Computed values

Ta2NbW3C5 (space group #1) was studied in revPBE (remark: doubtful: it includes the strain energy of another functional's geometry), where its energy of mixing from Nb3W3C5 and Ta3W3C5 in the Cm structure equals -2.499 meV/atom.